[DD-PBE0 on HSE06 geometries] wurtzite GaN (P63mc), Li on Ga's site next to Zn on Ga's site, charge -1, spin 1, about Cs symmetry, nucleus: Ga with 4 N at 1.92 to 1.96 Å, 4.78 Å from the atom with the most spin, mean of 2 alike: nuclear quadrupole coupling constant (NQCC) of gallium-69 = 9.80 MHz, site spin magnetisation (Voronoi-cell integration) = -0.004 electrons